Computed values

Formula & Symmetry & Theory & Remark & Result \\
\hline
Sm3Zn11 & Immm & r2SCAN & 4f levels left out & calculated band gap 0.00 eV \\
ordered W0.75Mo0.25Se2 & P-6m2 & HSE06 & - & calculated band gap 1.43 eV \\
K3Y3TiS8 & R-3m & r2SCAN+rVV10 & - & electron mass (in the ab plane) 1.5 m_e; electron mass (along c) 6.3 m_e \\
Fr2TlAlCl6 & Fm-3m & r2SCAN+rVV10 & - & energy of formation -1.96 eV/atom \\